Simulation summary

TaMo2S5Se (Cm) | optB88-vdW | D(E) averaged from about 0.2 eV below to about 0.2 eV above EF 0.316 states/eV per atom